Computed values

PdAu4 [Immm, no. 71] by r²SCAN => unit-cell parameter a 2.944 angstrom, lattice parameter b 4.000 angstrom, c-axis length 14.41 angstrom, volumetric mass density 17.50 g cm⁻³, nearest-neighbor distance averaged over all atoms 2.839 angstrom, average distance d_avg from Au to the 12 nearest atoms 2.889 angstrom
MgCdScN [P2/m], 1 + 1 superlattice by r²SCAN => volumetric mass density 4.498 g cm⁻³, nearest-neighbor distance averaged over all atoms 2.395 angstrom, unit-cell parameter a 5.771 angstrom, lattice parameter b 3.279 angstrom, c-axis length 7.852 angstrom, angle β between the conventional lattice vectors a and c 103.5 deg
CsBaSb [P4/nmm, no. 129] by GGA-PBEsol => Debye temperature derived from elastic moduli 98.60 K
Nb2Cd3Ir3 [R-3m, no. 166], superlattice with 2/2 periodicity by r²SCAN => volume 17 Å³/atom